According to GGA-PBE, NbSi3C4 in P3m1 (remark: doubtful: the average over energy may be far from the value at the Fermi level itself, and can even change the other way) has a density of states within about 0.4 eV of the Fermi level of 0.196 states/eV per atom.
At the MACE-MPA-0 (machine-learned potential) level, ZrWSi4 in P2 (remark: without LO-TO splitting) shows a highest zone-center phonon frequency of 390 cm-1.
At the GGA-PBEsol level, La3ScO6 in P3m1 shows a lattice constant a of 3.809 Å, a lattice constant c of 11.72 Å, a density of 6.288 g/cm³ and a mean distance to the nearest neighbour of 2.292 Å.
According to TPSS, LuYZrTa in Pmm2 (at 2 GPa) has a density of states within about 0.2 eV of the Fermi level of 1.002 states/eV per atom and a mean Fermi velocity of 2.482 10⁵ m/s.
According to MACE-MPA-0 (machine-learned potential), tungsten trioxide in Cmcm (-3% uniaxial deformation along [100], cell otherwise fixed) has a lowest optical phonon at the zone centre (negative if imaginary) of -94.17 cm⁻¹.
According to DFT-LDA, a two-dimensional crystal of ordered W0.5Mo0.5S2 has an ionization energy of 6.05 eV.
At the GGA-PBEsol level, HfPbO4 in P-4m2 shows a calculated smallest direct gap of 0.820 eV.
According to GGA-PBEsol, ordered InP0.75Sb0.25 in R3m has a volume of 27.5 Å³/atom.
According to LAK, Sr2TiSnO6 in P4/mmm has a volume of 12.9 Å³/atom.
According to MACE-MPA-0 (machine-learned potential), Nb2TiVO8 in Cm (under biaxial strain of -0.8% in the (001) plane) has a volume of 13.3 Å³/atom.
According to HSE, a two-dimensional crystal of bismuth chloride (uniaxial strain ε_yy = +0.8%, y in-plane and ⊥ shortest lattice vector) has an ionization energy of 8.54 eV.
At the WC level, a two-dimensional crystal of tin monoxide (uniaxial strain ε_yy = +1%, y in-plane and ⊥ shortest lattice vector) shows a hole mass (harmonic mean over directions) of 0.938 m_e, an energy relative to the unstrained cell of -0.033 meV/atom and a uniaxial stress, positive in tension of 0.053 N/m.
According to rVV10, GeSc2Te4 in R-3m has a lowest optical phonon at the zone centre (negative if imaginary) of 41.33 cm⁻¹.
According to GGA-PBEsol, YSc3P4 in R-3m has a density of states within about 0.2 eV of the Fermi level of 0.132 states/eV per atom.
At the PET-OMat-S+D3(BJ) (machine-learned potential) level, MgSiN2 in R3m (-1.5% biaxial strain in the (0001) plane) shows a lowest optical phonon at the zone centre (negative if imaginary) of 186.0 cm⁻¹.
At the WC level, Mg4ZrSnO8 in P2/m shows a calculated band gap of 3.52 eV.